Simulation summary

crystal & space group & case & theory & ΔE$_{sub}$ [eV] \\
\hline
tetragonal Hf$_{2}$PdSb$_{3}$ & #115 & substitutional zinc impurity at the palladium site, 1 in 4 & DFT-r2SCAN & 0.4 \\